Calculated properties

rev-vdW-DF2 gives the reaction Ir(CH2CHCH2)(CO)3* → Ir(CH2CHCH)(CO)3* + H* on Ir(111) precovered with 5.6 NH per nm² (1.61 nm² cell) (remark: this method missed its lab check on clean surfaces' barriers; the layer has a lower arrangement that the search missed; the barrier may be far too high, as the path may not begin at the reactant's lowest pose; the layer rearranges into a higher form than its reference, and a lower one may exist; the search may have missed a lower arrangement of the layer) an ETS − E(gas-phase reactant) of -2.10 eV. DFT-r2SCAN predicts that Ag on Al's site in ScAl7N8 (Cm) (an ordered alloy, on the 2a site with 4 N neighbours at a mean 1.91 Å) has a Q_Bader(Ag), q = +1 of 0.80 e, a Q_Bader(Ag), q = 0 of 0.65 e and a Q_Bader(Ag), q = -2 of 0.31 e. transition-state theory on r2SCAN+rVV10 gives a single Al atom adsorbed on monolayer 1T-HfS₂ (remark: this method missed its lab check on barriers; may depend on the cell and k-mesh) a single-path hopping rate in the most favorable direction at 25 °C of 5.8e+09 s⁻¹, a single-path hopping rate in the most favorable direction at 100 °C of 2.1e+10 s⁻¹ and a single-path hopping rate in the most favorable direction at 250 °C of 8.7e+10 s⁻¹. r2SCAN + harmonic transition-state theory gives interstitial I diffusion in TiSi₂ (Cmcm) (I on the Si site with that atom kicked out in the ground state, along the fastest diffusion direction, [001]) (remark: not checked against measurements; the lowest interstitial has a host atom off its site, which may take a high barrier to reach; the small cell strains the interstitial, raising its energy; the small cell strains the saddle, raising its energy; a lower path may have been missed; most of the impurity would be trapped at vacancies, so a measured diffusivity would be lower; reaching this path from the most stable site may cost more) a log10 diffusivity (m²/s, T = 100 °C) of -38.4, a log10 diffusivity (m²/s, T = 400 °C) of -24.4, a log10 diffusivity (m²/s, T = 800 °C) of -17.9, a diffusion Ea (local Arrhenius slope, 400 °C) of 2.34 eV and a log10 D0 (D0 in m²/s, T = 400 °C) of -6.9. harmonic transition-state theory on rev-vdW-DF2 predicts that the reaction Si3H8* → SiH3SiH2SiH2* + H* on Ni-terminated δ-Ni2Si(100) (axes b < a < c) precovered with 2.9 PF3 per nm² (1.05 nm² cell) (remark: this method missed its lab check on clean surfaces' barriers; the layer rearranges into a higher form than its reference, and a lower one may exist; an adsorbate has partly split) has a log10 of the reverse rate constant in s⁻¹ at 300 °C, per site at unit coverages of 10.6. r2SCAN-D4//ωB97X-D3(BJ) predicts that the gas-phase abstraction Pt(CH3)2(CO)2 + O → Pt(CH2)(CH3)(CO)2 + OH (remark: the same calculation in ωB97M-V missed its lab check on activation energies) has an activation enthalpy at 298 K relative to the separated reactants on the triplet surface of -31.3 kJ/mol. DFT-r2SCAN gives a Zn atom (bonded to 4 O; 3.16 Å from the defect) at an O vacancy with one H 2.3 Å away (charge -1; as H on metal; the missing O was bonded to 2 Ga and 1 Zn; the metals nearest to the vacant site are Ga at 1.6 Å, Ga at 1.8 Å, Zn at 2.5 Å, Zn at 2.9 Å and Zn at 3.3 Å) in Ga-Zn-O in the amorphous phase (Ga:Zn at. ratio 1:5) (remark: not checked against measurements; a learned potential made the glass; metals trap two of the electrons, and in HSE06 such forms are almost never as stable as charge +1; without the cell's charged background, about 0.2 eV higher per unit of positive charge; with the core hole its sign may differ) a Zn 1s XPS binding energy shift (initial-state approximation) referenced to the mean of all Zn sites in the defect-free film of -0.17 eV and a defect-induced initial-state shift in the Zn 1s binding energy of the same atom of -0.06 eV. DFT-HSE06 gives In interstitial near the amorphous HfO₂/amorphous In₃GaZn₂O₈ interface (5.3 Å into the amorphous HfO2 from interface 1, bonded to 6 O at charge +3, bonded to 1 Hf + 4 O at charge +1) (remark: one site in one model; one charge is only metastable; includes a wider rearrangement of the stack; the defect moves or rebonds away from this site; not converged with the cell's size; its depth differs with its charge; this method missed its lab check) a +3/+1 CTL referenced to the VBM of amorphous HfO₂ of 2.86 eV and a CTL (+3/+1) depth below the a-HfO₂ CBM of 2.69 eV.